First-principles data

* Sc2Se3 in P-1: hybrid DFT (HSE06) calculated lowest direct bandgap 2.31 eV, calculated E_gap with SO coupling 1.50 eV, calculated minimum direct band gap with spin-orbit coupling 2.16 eV [observed: Sc2Se3 (Fddd): band gap = 2.13 eV]
* trigonal La2Pt6Si in No. 164: DFT (r2SCAN) average QTAIM charge of La 1.67 e, average QTAIM charge of Pt -0.77 e, average QTAIM charge of Si 1.31 e
* LaAu4Sn12 in Im-3: DFT (r2SCAN) lightness (L*) 86, CIE a* 1, color parameter b* 0.00, CIELAB chroma C* 1
* rhombohedral FeGe2Rh4 in No. 166: DFT (r2SCAN) d ln μ/d ln V of the magnetic moment μ 0.46, bulk modulus (K) 204 GPa
* monoclinic Ca2Ga3Mg in No. 8: DFT (r2SCAN) elastic constant C44 47.2 GPa, elastic constant C55 31.5 GPa, elastic constant C66 36.3 GPa, elastic constant C15 -2.8 GPa, elastic constant C25 10.9 GPa, elastic constant C35 -5.2 GPa
* cubic Al2NOY6 in No. 225: DFT (r2SCAN) imaginary part of the interband dielectric function at 0.5 eV 3.1, imaginary part of the interband dielectric function at 0.75 eV 0.89, imaginary part of the interband dielectric function at 1 eV 5.8, imaginary part of the interband dielectric function at 1.25 eV 14, imaginary part of the interband dielectric function at 1.5 eV 19, imaginary part of the interband dielectric function at 2 eV 31
* cubic C3Cs2O9Sr2 in No. 199: DFT (r2SCAN) Pugh ratio (K/G) 2.52, vl 4.04 km/s, transverse wave speed cT 2.06 km/s, Debye velocity 2.31 km/s, T_Debye 273 K, amorphous limit of the lattice thermal conductivity 0.72 W m-1 K-1
* hexagonal AuC2GeZr4 in No. 187: DFT (r2SCAN) V/N 16.8 Å³ per atom
* orthorhombic Ag3Ba3In8 in No. 71: DFT (r2SCAN) Ba 5d PDOS at EF (states/eV/Ba atom) 0.54, Ag 4d PDOS at EF (states/eV/Ag atom) 0.044, In 5s PDOS at EF (states/eV/In atom) 0.051, In 5p PDOS at EF (states/eV/In atom) 0.34
* orthorhombic Cl5LiTl2V in No. 36: r²SCAN+U+rVV10 shifted to the HSE06 gap RI (long-wavelength limit) 1.95, optical dielectric constant 3.81, refractive index n (λ = 589 nm) 2.01, long-wavelength Δn 0.037, optical anisotropy Δn (589 nm) 0.048, Abbe no. 23
* tetragonal Al5Ga2La2 in No. 123: DFT (r2SCAN) E_f -0.43 eV/atom
* monoclinic MnO6PtSb in No. 15: r²SCAN+U E_f -1.38 eV/atom
* orthorhombic AlNiPdPt in No. 47: DFT (r2SCAN) resistivity × MFP, worst axis 14.0 ×10⁻¹⁶ Ω m², spin polarization of the current 5 %
* La3FeSiS7 in P63: DFT (r2SCAN) E_f -1.83 eV/atom
* tetragonal Ba2BrO3Sc in No. 129: DFT (r2SCAN) V/N 19.7 Å³ per atom
* monoclinic O6Pb2SbY in No. 15: DFT (r2SCAN) number of 5s electrons per antimony atom in filled states 0.7, occupied Sb 5s band center relative to the valence band maximum -7.86 eV, number of 5p electrons per antimony atom in filled states 1.1, occupied Sb 5p band center relative to the valence band maximum -4.57 eV, number of 2p electrons per oxygen atom in filled states 5.0, occupied O 2p band center relative to the valence band maximum -2.25 eV
* orthorhombic Cr3NiV4 in No. 47: DFT (r2SCAN) resistivity × MFP, worst axis 14.9 ×10⁻¹⁶ Ω m², spin polarization of the current 16 %
* orthorhombic N4ScTi3 in No. 65: DFT (r2SCAN) average Bader volume per Sc atom 8.2 Å³, average Bader volume per Ti atom 7.9 Å³, average Bader volume per N atom 11.8 Å³
* monoclinic NaSe8V5 in No. 8: DFT (r2SCAN) electron effective mass m* 2.70 m₀
* monoclinic BiCs3Sm2Te6 in No. 12: hybrid DFT (HSE06) (remark: 4f levels left out) calculated lowest direct bandgap 2.79 eV
* Ca2TaWN5 in Cmc21: r²SCAN shifted to the HSE06 gap RI (long-wavelength limit) 2.63, optical dielectric constant 6.92, refractive index n (λ = 589 nm) 2.83, long-wavelength Δn 0.260, optical anisotropy Δn (589 nm) 0.372, energy at which direct absorption first reaches 1 per micrometre 2.73 eV
* RbK2NpS4 in P2/m: r²SCAN+rVV10 electron effective mass m* 9.20 m₀
* monoclinic CSe2TeY4 in No. 10: DFT (r2SCAN) zz component of the C electric-field-gradient tensor in its principal axis system -0.62 ×10²¹ V/m², EFG asymmetry parameter η at the C site 0.07, zz component of the Te electric-field-gradient tensor in its principal axis system 7.10 ×10²¹ V/m², EFG asymmetry parameter η at the Te site 0.68
* rhombohedral Ca2MnNpO6 in No. 148: r²SCAN+U electron effective mass m* 3.10 m₀
* trigonal Bi2Hf3P2Ti in No. 156: DFT (r2SCAN) distance between the nearest titanium and phosphorus atoms 2.48 Å, distance between the nearest hafnium and phosphorus atoms 2.56 Å, distance between the nearest titanium and bismuth atoms 2.91 Å, distance between the nearest hafnium and bismuth atoms 3.00 Å
* Ba4Ir3Ag in Pm: DFT (r2SCAN) shear modulus of elasticity 17.0 GPa, elastic modulus (E) 45.1 GPa, Poisson's ratio 0.33, mass per unit volume 8.28 g/cm³, bulk modulus (K) 41.5 GPa, Ranganathan–Ostoja-Starzewski anisotropy index 0.69
* VOBr2 in Immm: r²SCAN+U+rVV10 shifted to the HSE06 gap a-axis refractive index at 589 nm 4.25, refractive index for 589 nm light polarised parallel to the b-axis 2.40, refractive index along the c axis at 589 nm 2.81
* Fe4Rh3Pd in P4/mmm: DFT (r2SCAN) plasma frequency 5.10 eV, vF,rms 4.45 ×10⁵ m/s, figure of merit ρ0λ 12.6 ×10⁻¹⁶ Ω m², lowest Drude plasma frequency 5.00 eV, largest intraband plasma frequency 5.28 eV, resistivity scaling figure of merit ρλ for the best axis 10.7 ×10⁻¹⁶ Ω m²
* La2CuAu3Si4 in P-4m2: DFT (r2SCAN) plasma frequency 4.22 eV, vF,rms 6.01 ×10⁵ m/s, figure of merit ρ0λ 18.7 ×10⁻¹⁶ Ω m², lowest Drude plasma frequency 2.87 eV, largest intraband plasma frequency 4.75 eV, resistivity scaling figure of merit ρλ for the best axis 15.2 ×10⁻¹⁶ Ω m²
* monoclinic FeHO7P2 in No. 14: r²SCAN+U E(VB) − E(VB−1) in the spin channel of the valence-band maximum 0.00 eV
* orthorhombic Al5La3 in No. 63: DFT (r2SCAN) real part of the dielectric function at 633 nm 0.78, dielectric loss factor ε″ at 633 nm wavelength 20
* orthorhombic Al2B2Ru3 in No. 65: DFT (r2SCAN) lightness (L*) 73, CIE a* 0.00, color parameter b* 5, CIELAB chroma C* 5